Calculated properties

| formula | space group | case | theory | remark | formation enthalpy [eV] |
|---|---|---|---|---|---|
| Cd2 I1 P1 | P3m1 | neutral P interstitial, pure-element reservoirs, 36-atom supercell | revTPSS | doubtful: it includes the strain energy of another functional's geometry | 1.3 |
| S1 Se2 Zn3 | P3m1 | neutral missing S atom, pure-element reservoirs, 24-atom supercell | PET-OMat-S+D3(BJ) (machine-learned potential) | - | 3.8 |
| S1 Se5 Sn3 | P31m | neutral H in an interstitial position, pure-element reservoirs, 27-atom supercell | MACE-MPA-0+D3(BJ) (machine-learned potential) | - | 0.0 |
| Mo1 Se1 Te3 Ti1 | P3m1 | neutral missing Se atom, pure-element reservoirs, 24-atom supercell | PET-OMAD-S (machine-learned potential) | doubtful: it includes the strain energy of another functional's geometry | 2.0 |
| Al1 As1 Ge1 Se1 | P4/mmm | neutral missing Ge atom, pure-element reservoirs, 32-atom supercell | PBE | - | 0.0 |
| Nb1 O4 Ti1 | Pmma | neutral Ti-on-Nb antisite, pure-element reservoirs, 24-atom supercell | PET-OMat-S (machine-learned potential) | - | -2.3 |
| Al2 Ga1 In1 P4 | Pm | neutral In interstitial, pure-element reservoirs, 32-atom supercell | PBEsol | - | 3.0 |
| Ag3Zn | Pm-3m | neutral Zn-on-Ag antisite, 32-atom cell, Ag-rich | WC | doubtful: it includes the strain energy of another functional's geometry | 0.1 |
| B6 P1 | R3̄m | neutral missing P atom, 28-atom supercell, P-rich conditions | PBEsol | doubtful: it includes the strain energy of another functional's geometry | 6.6 |
| C2 Hf1 Zr1 | Pmmn | neutral missing C atom (next to 4 Hf and 2 Zr), pure-element reservoirs, 32-atom supercell | PBEsol | - | 1.3 |
| C1 Hf2 O1 | R3̄m | neutral O interstitial, pure-element reservoirs, 28-atom supercell | r2SCAN | doubtful | -3.8 |
| TiMoS2Se2 | P-6m2 | neutral Mo-on-Ti antisite, 24-atom cell, from the pure elements | MACE-MPA-0 (machine-learned potential) | doubtful: it includes the strain energy of another functional's geometry | 0.9 |
| InAlSb2 | I-42d | neutral In vacancy, 32-atom cell, from the pure elements | r2SCAN | doubtful: it includes the strain energy of another functional's geometry | 2.8 |
| Cu1 In1 S1 Se1 | Pmm2 | neutral missing In atom, pure-element reservoirs, 32-atom supercell | SevenNet-0 (machine-learned potential) | - | 2.2 |
| Nb1 Se2 | P6₃/mmc | neutral H in an interstitial position, 24-atom supercell, Nb-rich conditions | optB88-vdW | doubtful: it includes the strain energy of another functional's geometry | -0.5 |
| beta-NaBH₄ | P4₂/nmc | neutral missing H atom, pure-element reservoirs, 24-atom supercell | AM05 | doubtful: it includes the strain energy of another functional's geometry | 2.0 |